Simulation summary

Crystal  System  Theory  Remark  Result
8-formula-unit BaZrO3 perovskite supercell with 6 Ca substituted for Ba  one quasi-random atomic arrangement, vanishing stress tensor, symmetry P42mc, pseudo-cubic axes a, b, c from shortest to longest  r2SCAN+rVV10  not checked against measurements; the perovskite cell's tilts and polarity may come from its cation order  mean bond angle at the anions that join octahedra 150.2 degrees
SmAlO3 (perovskite)  Pnma phase, no external stress, a ≤ b ≤ c in pseudocubic notation  LDA  not checked against measurements  mean bond angle at the anions that join octahedra 158.5 degrees; largest deviation of a cell angle from 90° 0.1 degrees
8-formula-unit SrTiO3 perovskite supercell with 4 Ca substituted for Sr  one special quasirandom structure, (110) film biaxially strained by 0%, Pm phase, pseudocubic a ≤ b  PBEsol  not checked against measurements; the perovskite cell's tilts and polarity may come from its cation order; for one orientation of the dopants  mean bond angle at the anions that join octahedra 160.2 degrees; largest deviation of a cell angle from 90° 0.1 degrees
LaYbO3 (perovskite)  Pnma phase, no external stress, a ≤ b ≤ c in pseudocubic notation  PBEsol  not checked against measurements  mean bond angle at the anions that join octahedra 141.5 degrees; largest deviation of a cell angle from 90° 1.8 degrees
Ruddlesden-Popper-type Ba2HfO4  I4/mmm space group, no applied stress, a ≤ b in the frame of the ideal RP cell  PBEsol  not checked against measurements  mean bond angle at the anions that join octahedra 180.0 degrees
SrZrO3 (perovskite)  Pnma phase, no external stress, a ≤ b ≤ c in pseudocubic notation  r2SCAN+rVV10  not checked against measurements  mean bond angle at the anions that join octahedra 155.6 degrees; largest deviation of a cell angle from 90° 0.4 degrees
perovskite LaLuO3  stress-free, space group Pnma, pseudocubic axes a ≤ b ≤ c  PBEsol  not checked against measurements  mean bond angle at the anions that join octahedra 142.3 degrees; largest deviation of a cell angle from 90° 1.8 degrees
PbZrO3 (perovskite)  fully optimized at 0 GPa, space group R3c, pseudocubic axes chosen so that a ≤ b ≤ c  r2SCAN+rVV10  not checked against measurements  mean bond angle at the anions that join octahedra 160.5 degrees; largest deviation of a cell angle from 90° 0.2 degrees
perovskite PbHfO3  stress-free, space group R3c, pseudocubic axes a ≤ b ≤ c  PBEsol  not checked against measurements  mean bond angle at the anions that join octahedra 161.5 degrees; largest deviation of a cell angle from 90° 0.3 degrees
8-formula-unit SrHfO3 perovskite supercell with 4 Ca substituted for Sr  one stress-free SQS supercell, Pm symmetry, apc ≤ bpc ≤ cpc  LDA  not checked against measurements; the perovskite cell's tilts and polarity may come from its cation order  mean bond angle at the anions that join octahedra 149.9 degrees; largest deviation of a cell angle from 90° 1.2 degrees
Ruddlesden-Popper-type Ca3Zr2O7  fully relaxed, space group Cmc2_1, axes of the ideal Ruddlesden-Popper cell with a ≤ b  LDA  not checked against measurements  mean bond angle at the anions that join octahedra 144.8 degrees; largest deviation of a cell angle from 90° 1.9 degrees
8-formula-unit SrTiO3 perovskite supercell with 6 Ca substituted for Sr  one quasi-random atomic arrangement, vanishing stress tensor, symmetry P42mc, pseudo-cubic axes a, b, c from shortest to longest  r2SCAN+rVV10  not checked against measurements; the perovskite cell's tilts and polarity may come from its cation order  mean bond angle at the anions that join octahedra 157.5 degrees
perovskite BiAlO3  stress-free, space group R3c, pseudocubic axes a ≤ b ≤ c  r2SCAN+rVV10  not checked against measurements  mean bond angle at the anions that join octahedra 164.3 degrees; largest deviation of a cell angle from 90° 0.4 degrees
LaAlO3 (perovskite)  stress-free, space group Imma, pseudocubic axes a ≤ b ≤ c  r2SCAN+rVV10  not checked against measurements; its symmetry isn't settled  mean bond angle at the anions that join octahedra 171.1 degrees; largest deviation of a cell angle from 90° 0.1 degrees
LaScO3 (perovskite)  Pnma phase, no external stress, a ≤ b ≤ c in pseudocubic notation  LDA  not checked against measurements  mean bond angle at the anions that join octahedra 148.4 degrees; largest deviation of a cell angle from 90° 1.2 degrees
BaTiO3 (perovskite)  fully optimized at 0 GPa, space group R3m, pseudocubic axes chosen so that a ≤ b ≤ c  LDA  not checked against measurements  mean bond angle at the anions that join octahedra 174.1 degrees; largest deviation of a cell angle from 90° 0.1 degrees
Ruddlesden-Popper Ca3Ti2O7  stress-free, space group Cmc21, the ideal Ruddlesden-Popper cell's axes a ≤ b  PBEsol  not checked against measurements  mean bond angle at the anions that join octahedra 155.5 degrees; largest deviation of a cell angle from 90° 0.6 degrees
Ruddlesden-Popper-type Ba4Zr3O10  I4/mmm space group, no applied stress, a ≤ b in the frame of the ideal RP cell  r2SCAN+rVV10  not checked against measurements  mean bond angle at the anions that join octahedra 179.2 degrees
Ruddlesden-Popper-type Ba2SnO4  I4/mmm space group, no applied stress, a ≤ b in the frame of the ideal RP cell  r2SCAN+rVV10  not checked against measurements  mean bond angle at the anions that join octahedra 180.0 degrees